- monoclinic ZrO2 (P21/c), vanadium (V, which isn't a vacancy) on Zr's site, charge 0, spin 1/2, about C1 symmetry: PBEsol on HSE06 geometries total net spin on oxygen atoms 0.02 electrons, total net spin on vanadium atoms 0.95 electrons, total net spin on zirconium atoms 0.03 electrons